{"formula": "Sr2ScPd3Sb4", "sg": "P-4m2", "xc": "DFT-r2SCAN", "Sr 4d PDOS at E_F (states/eV/Sr atom)": 0.20, "Sc 3d PDOS at E_F (states/eV/Sc atom)": 0.70, "Pd 4d PDOS at E_F (states/eV/Pd atom)": 0.46, "Sb 5s PDOS at E_F (states/eV/Sb atom)": 0.054, "Sb 5p PDOS at E_F (states/eV/Sb atom)": 0.50}
{"formula": "Ca2YZn9", "sg": "R-3m", "xc": "DFT-r2SCAN", "Ca 3d PDOS at E_F (states/eV/Ca atom)": 0.60, "Y 4d PDOS at E_F (states/eV/Y atom)": 0.99, "Zn 3d PDOS at E_F (states/eV/Zn atom)": 0.008}
{"formula": "SrNi6Ga12", "sg": "R-3m", "xc": "DFT-r2SCAN", "Sr 4d PDOS at E_F (states/eV/Sr atom)": 0.13, "Ni 3d PDOS at E_F (states/eV/Ni atom)": 0.29, "Ga 4s PDOS at E_F (states/eV/Ga atom)": 0.064, "Ga 4p PDOS at E_F (states/eV/Ga atom)": 0.17}
{"formula": "ScPdZnGa", "sg": "F-43m", "xc": "DFT-r2SCAN", "Sc 3d PDOS at E_F (states/eV/Sc atom)": 0.74, "Pd 4d PDOS at E_F (states/eV/Pd atom)": 0.17, "Zn 3d PDOS at E_F (states/eV/Zn atom)": 0.013, "Ga 4s PDOS at E_F (states/eV/Ga atom)": 0.025, "Ga 4p PDOS at E_F (states/eV/Ga atom)": 0.30}